Compound  System  Theory  Remark  Result
the reaction HCl* → Cl* + H* on Mo/N-terminated β-Mo2N(001)  -  harmonic transition-state theory on r²SCAN+rVV10//rev-vdW-DF2  the same calculation in rev-vdW-DF2 missed its lab check on barriers  log10 of the forward rate constant in s⁻¹ (200 °C) 12.0; log10 of the forward rate constant in s⁻¹ (300 °C) 11.9; log10 of the forward rate constant in s⁻¹ (400 °C) 11.9; log10 of the backward rate constant in s⁻¹ (300 °C, per site at unit coverages) -5.8; log10 of the reaction probability per collision from the gas (300 °C) 0.0
the reaction CH* → C* + H* on Rh(211)  -  harmonic transition-state theory on RPBE//rev-vdW-DF2  -  log10 of the forward rate constant in s⁻¹ (200 °C) 6.2; log10 of the forward rate constant in s⁻¹ (300 °C) 7.5; log10 of the forward rate constant in s⁻¹ (400 °C) 8.3; log10 of the backward rate constant in s⁻¹ (300 °C, per site at unit coverages) 5.5
the reaction Ir(CH3C(O)CHC(CH2)O)(acac)2* → Ir(acac)2* + CH3C(O)CHC(CH2)O* on Al/Ir-terminated IrAl(110)  acac: acetylacetonate  harmonic transition-state theory on r²SCAN+rVV10//rev-vdW-DF2  the same calculation in rev-vdW-DF2 missed its lab check on barriers; the barrier may be far too high, as the path may not begin at the reactant's lowest pose; only an estimate, as no saddle converged  log10 of the forward rate constant in s⁻¹ (200 °C) 9.1; log10 of the forward rate constant in s⁻¹ (300 °C) 10.4; log10 of the forward rate constant in s⁻¹ (400 °C) 11.4; log10 of the backward rate constant in s⁻¹ (300 °C, per site at unit coverages) 1.2
the reaction Ru(acac)* + O* → Ru* + CH3C(O)2CHC(CH3)O* on Ru(10-15)  acac: acetylacetonate  harmonic transition-state theory on optB88-vdW//rev-vdW-DF2  the same calculation in rev-vdW-DF2 missed its lab check on barriers; a much lower path may exist  log10 of the forward rate constant in s⁻¹ (200 °C, per site at unit coverages) -12.1; log10 of the forward rate constant in s⁻¹ (300 °C, per site at unit coverages) -7.7; log10 of the forward rate constant in s⁻¹ (400 °C, per site at unit coverages) -4.6; log10 of the backward rate constant in s⁻¹ (300 °C, per site at unit coverages) 1.7